In3RhNi2Y3 (space group P-62m, #189) / DFT-r2SCAN / 5s orbital population per In atom (occupied states) 1.1 / normalized first moment of the occupied In 5s projected density of states about E_F -5.97 eV / 5p orbital population per In atom (occupied states) 2.3 / normalized first moment of the occupied In 5p projected density of states about E_F -2.43 eV
Cu2AsS4 (space group I-42m, #121) / DFT-r2SCAN / G-modulus 17.8 GPa / modulus of elasticity 47.1 GPa / Poisson coefficient 0.32 / volumetric mass density 3.92 g/cm^3 / bulk modulus 41.1 GPa / A^U 1.8
ordered Na0.5Li1.5USe3 (space group C2/m, #12) / DFT-r2SCAN / d_NN(U–Se) 2.69 Å / d_NN(Li–Se) 2.72 Å / d_NN(Na–Se) 2.95 Å
SnNi5Sc12 (space group Immm, #71) / DFT-r2SCAN / T_CW 6.1 K
Zn7Mg2La3 (space group R-3m, #166) / DFT-r2SCAN / 11 component of the elastic stiffness tensor in Voigt notation 72.9 GPa / 12 component of the elastic stiffness tensor in Voigt notation 56.2 GPa / 13 component of the elastic stiffness tensor in Voigt notation 43.0 GPa / 33 component of the elastic stiffness tensor in Voigt notation 98.5 GPa / 44 component of the elastic stiffness tensor in Voigt notation 24.1 GPa / 14 component of the elastic stiffness tensor in Voigt notation 2.9 GPa
TiCuBi2O6 (space group P2_1/c, #14) / DFT-r2SCAN / E_above_hull 88 meV atom⁻¹ / E_coh per atom 4.76 eV per atom / volumetric mass density 8.45 g/cm^3 / SOC-corrected formation energy -1.637 eV per atom
Ti2PtP2 (space group P63/mmc) / DFT-r2SCAN / Ti 3d partial density of states at the Fermi level per eV per Ti atom 0.78 / Pt 5d partial density of states at the Fermi level per eV per Pt atom 0.086 / P 3p partial density of states at the Fermi level per eV per P atom 0.040
ordered YIn2.5Ga0.5 (space group Pbam, #55) / DFT-r2SCAN / volume-normalised absorption cross-section of a small spherical particle in water over 400–700 nm 12 μm²/μm³ / volume-normalised absorption cross-section of a small spherical particle in water over 700–1350 nm 3.5 μm²/μm³